DFT results

Compound & Symmetry & Case & Theory & Surface energy [J/m²] \\
\hline
trigonal NiCoTe$_2$ (nickel cobalt telluride) & P$\bar{3}$m1 & (01$\bar{1}$2) slab & DFT (r2SCAN) & 0.3 \\